Computed values

According to LDA, triclinic H1 Li2 S4 Sb1 in P1, #1 (remark: doubtful) has a m$_h$* (harmonic average over directions) of 1.501 m0.
At the BEEF-vdW level, monoclinic Co3 O6 Rb1 in C2/m, #12 ((010) plane strained biaxially by -2%) shows a D(E) averaged from about 0.2 eV below to about 0.2 eV above E$_F$ of 0.655 states/eV per atom, a spin polarisation of the electronic states near the Fermi level of -92.96 % and a maximum site-projected spin moment of 0.530 μ_B.